Calculated properties

Crystal  Space group  System  Theory  Remark  Result
fluorinated α-Al2O3(0001), with 15.3 F per nm²  -  reaction Al(OCH3)* + F* + Si(CH3)3(OCH3)(g) → Al(OCH3)2* + SiF(CH3)3(g) at a top Al atom (originally bonded to 3 O and 3 F), 1.37 nm² cell  r²SCAN+rVV10  not checked against measurements; a state may be metastable  reaction energy of the ligand's uptake -0.24 eV
the aqueous conversion of [Mg(HO2)(H2O)5]⁺ (octahedral, singlet, ligand bound by 1 O, protonated at O) to [Mg(HO2)(H2O)4]⁺ (octahedral, singlet, ligand bound by 1 O and 1 OH, protonated at coordinated O)  -  balanced by liquid water; ligand, in any protonation state: peroxide  r²SCAN-D4/SMD//B3LYP-D4 with no outer waters  not checked against measurements  change in standard Gibbs free energy at 25 °C 3.7 kJ/mol
CuAl  C2/m  0.2 at.% excess Cu, cell with β = 125°  r²SCAN + transition-state theory with r²SCAN vibrations  this method missed its lab check on diffusion in compounds; leaves out a mechanism that could be faster; a lower path may exist  diffusion activation energy Q of Cu in the c direction at 300 °C (net atomic transport, not tracer) 2.02 eV; log₁₀ of the c-axis Cu diffusivity for net mass transport (not the tracer diffusivity) in cm²/s at 100 °C -27.7; log₁₀ of the c-axis Cu diffusivity for net mass transport (not the tracer diffusivity) in cm²/s at 300 °C -18.3; log₁₀ of the c-axis Cu diffusivity for net mass transport (not the tracer diffusivity) in cm²/s at 400 °C -15.7; pre-exponential factor of the net-transport (non-tracer) diffusion coefficient of Cu along the c axis 0.3 cm²/s; ΔV* for Cu diffusion ∥ c (net transport, not tracer) 0.53 atomic volumes
missing oxygen atom in amorphous In-Ga-Zn oxide with In, Ga and Zn in the atomic ratio 2:3:1  -  independent structural model 3 with 174 atoms  HISS + transition-state theory with r²SCAN prefactors  a learned potential made the glass; not checked against measurements  Arrhenius E$_a$ of defect diffusivity D, charge +2, 100–400 °C 1.53 eV; log10 of the Arrhenius prefactor of the diffusivity in cm²/s for charge +2 between 100 and 400 °C -1.7
OH-terminated α-cristobalite SiO$_2$(101), 4.9 single SiOH/nm²  -  reaction O-Mg(C5H5)* + NH3 → O-Mg(NH2)* + CpH (co-reactant's ligand exchange; following O-H* + MgCp2 → O-Mg(C5H5)* + CpH; the grafted Mg is bonded to one O and one OH of the surface), periodic surface cell, 1.63 nm²  transition-state theory on HSE06-D3(BJ)//r²SCAN+rVV10  r2SCAN+rVV10 missed its lab check on barriers  log k (base 10, s⁻¹) referenced to the adsorbed state, T = 400 °C 3.1
gas-phase reaction Ir(dmp)3 → Ir(dmp)2 + dmp  -  dmp: 3-dimethylaminopropyl  a collision-limit estimate on PBE0-D3(BJ)  not checked against measurements  upper limit of log10 k∞ (k∞ in s⁻¹) at 200 °C -7.4; upper limit of log10 k∞ (k∞ in s⁻¹) at 300 °C -2.1; upper limit of log10 k∞ (k∞ in s⁻¹) at 400 °C 1.5
reaction RuO$_2$(OH)$_2$(g) → RuO$_2$(OH)(g) + OH(g)  -  -  ωB97M-V//ωB97X-D3(BJ)  not checked against measurements  bond cleavage energy at 0 K 2.71 eV
gas-phase reaction Ru(MeCp)(dmpd) → Ru(MeCp) + dmpd  -  dmpd: 2,4-dimethylpentadienyl  PBE0-D3(BJ)  not checked against measurements  reaction enthalpy for bond cleavage at 298 K 496.0 kJ/mol; entropy change of the reaction at 298 K and 1 bar 224 J/(mol K)
Hf(NEtMe)4 adsorbed on hydroxylated monoclinic HfO2(-111), with 2.3 terminal OH and 2.3 bridging OH per nm²  -  associative (non-dissociative) adsorption at 0.76 nm⁻²  r²SCAN+rVV10  not checked against measurements  energy of adsorption, negative when adsorption is favorable -2.51 eV
two-atom system of uncharged P and Tl in free space  -  projectile: Tl, target: P at rest, energy: lab frame, scattering: classical, potential: repulsive part, state: lowest found  scalar-relativistic r²SCAN  not checked against measurements  nuclear stopping power per unit atomic number density at 760 eV 732 eV Å²; nuclear stopping power per unit atomic number density at 2280 eV 1370 eV Å²; nuclear stopping power per unit atomic number density at 7598 eV 2470 eV Å²; nuclear stopping power per unit atomic number density at 22795 eV 3730 eV Å²
SiF$_3$I* → SiF$_2$I* + F* step on ruthenium/silicon-terminated CsCl-type RuSi(110)  -  -  r²SCAN+rVV10//rev-vdW-DF2  the same calculation in rev-vdW-DF2 missed its lab check; only an estimate, as no saddle converged  activation barrier relative to the adsorbed reactant 1.09 eV; apparent activation barrier, referenced to the gas-phase reactant 0.48 eV
B-tantalum pentoxide  -  Cd$_\text{Ta}$ defect, under the most favourable growth conditions for the dopant, Δμ_Cd = -2.02 eV and Δμ_Ta = -8.07 eV relative to the elemental phases  r²SCAN with HSE06 band edges  not checked against measurements  defect formation energy E^f for a mid-gap Fermi level 2.73 eV
otherwise clean GaN(10-10)  -  reaction CH3* + H* → CH4(g) (recombinative desorption) at two top atoms that surface each other across a trough (Ga-CH3 and N-H), 1.32 nm² cell  rev-vdW-DF2//r²SCAN+rVV10  not checked against measurements  overall reaction energy, products separated 0.97 eV; ΔE(ads. products), pre-desorption reaction energy 0.78 eV; desorption energy of the volatile product 0.19 eV
m-zirconia  -  Al$_\text{Zr}$ defect, q = -1, without phonon-carrier scattering, orientational average  PBEsol (partly with r²SCAN force constants) + T-matrix and Boltzmann transport  the same calculation in r2SCAN missed its lab check on dopants that give free carriers; the defect's scattering is probably a little low; the host's anharmonic force constants fit less well than usual  lattice thermal conductivity κ$_L$ (300 K, 1e17 defects/cm³) 10.7 W/(m·K); lattice thermal conductivity κ$_L$ (300 K, 1e18 defects/cm³) 10.7 W/(m·K); lattice thermal conductivity at 300 K for a defect concentration of 1 × 10¹⁹ cm⁻³ 10.6 W/(m·K); κ$_{ph}$ (T = 300 K, N$_{def}$ = 1 × 10²⁰ cm⁻³) 9.49 W/(m·K); lattice thermal conductivity κ$_L$ (300 K, 1e21 defects/cm³) 5.88 W/(m·K)
two-atom system of uncharged B and I in free space  -  lowest-energy spin-unrestricted solution found  scalar-relativistic Hartree-Fock  unlike r2SCAN's  net number of unpaired electrons at 0.45 Å 0.00; net number of unpaired electrons at 0.5 Å 0.00; net number of unpaired electrons at 1.1 Å 2
H-transfer step from adsorbed CH$_2$CCHC to the Ni(111) surface, CH$_2$CCHC* → CHCCHC* + H*  -  -  r²SCAN+rVV10//rev-vdW-DF2  not checked against measurements  reaction energy for separately adsorbed reactants and products -0.30 eV
hexagonal tantalum nitride  P-6m2  Cu diffusion via vacancies, substitutional on the Ta site, paired with a Ta vacancy, chemical potentials limited by the elemental phases or spontaneous vacancy formation, competing compounds neglected  r2SCAN  this method missed its lab check; diffusion in real samples may be far faster  activation energy for diffusion including vacancy formation in the tantalum-rich limit 5.91 eV; activation energy for diffusion including vacancy formation in the nitrogen-rich limit 3.26 eV
cubic rhodium  Fm-3m  close-packed step with a triangular microfacet (type B) between (111) terraces, unreconstructed, monatomic step, from vicinal (775), terrace width 14.6 Å  r²SCAN+rVV10 on rescaled PBEsol geometries  this method missed its lab check; run without spin, though a magnetic state lies lower  step energy per repeat unit along the edge 512 meV; step line energy 190.8 meV/Å
a-Ga-Zn-O (cation ratio Ga:Zn = 1:1)  -  O atom (bonded to 2 Ga and 1 Zn; 2.72 Å from the defect) at an O vacancy holding two H (charge +2; as one H on metal and a hydroxyl; the missing O was bonded to 2 Ga and 1 Zn; nearest metals Ga at 1.7 Å, Ga at 2.1 Å, Zn at 2.2 Å, Zn at 3.3 Å and Zn at 3.5 Å)  r2SCAN  not checked against measurements; a learned potential made the glass; without the cell's charged background, about 0.2 eV higher per unit of positive charge; with the core hole its sign may differ  initial-state O 1s core-level shift (CLS) from the mean O binding energy in the defect-free film 0.52 eV; defect-induced initial-state shift in the O 1s binding energy of the same atom -0.03 eV
amorphous 1:3:6 indium-gallium-zinc oxide  -  Zn atom (bonded to 4 O and 1 H; to 5 O without the defect; 2.20 Å from the defect) at an O vacancy holding one H (charge -1; as H on metal; the missing O was bonded to 2 Ga and 2 Zn; nearest metals Ga at 1.8 Å, Ga at 2.2 Å, Zn at 2.4 Å, Zn at 2.6 Å and Zn at 2.9 Å)  HSE06 on r²SCAN geometries  such values missed their lab check; a learned potential made the glass; metals trap two of the electrons, and in HSE06 such forms are almost never as stable as charge +1  nuclear quadrupole coupling constant C_Q of ⁶⁷Zn -21.8 MHz
V_O + H + F complex near the a-Al$_2$O$_3$/a-InGaZnO$_4$ interface  -  z = 0.6 Å into amorphous Al$_2$O$_3$, with z = 0 at interface 1  r2SCAN  one site in one model; a lower structure may be missing; not checked against measurements  binding energy (positive if bound) relative to a free H atom and a free F atom (charge +2 before and after) 8.21 eV; binding energy (positive if bound) relative to a free H atom and a free F atom (Fermi level at the VBM of amorphous InGaZnO4) 8.21 eV; binding energy (positive if bound) relative to a free H atom and a free F atom (Fermi level at mid-gap of amorphous InGaZnO4) 8.21 eV; binding energy (positive if bound) relative to a free H atom and a free F atom (Fermi level at the CBM of amorphous InGaZnO4) 8.21 eV
cubic copper  Fm-3m  -  RPBE on rescaled r²SCAN geometries  not checked against measurements  bulk Sharvin conductance per unit area in the [1-10] direction at 300 K 1.12 ×10¹⁵ S/m²
a-InGaZnO$_4$ (low density, 5.24 g/cc)  -  O atom (bonded to 3 In and 1 Zn at 2.03 to 2.26 Å), pristine, quenched model 5  LAK on r²SCAN geometries  such values missed their lab check; a learned potential made the glass  oxygen-17 quadrupolar coupling C_Q -2.49 MHz
zircon-type hafnium silicate  -  v$_\text{Si}$ defect, total magnetization (μB): 4 for q = +2, 3 for q = +1, metastable minimum for q = +1  HSE06  the same atoms are lower as another defect; such values missed their lab check  PL FWHM (0 K, electron capture, initial charge +2) 0.54 eV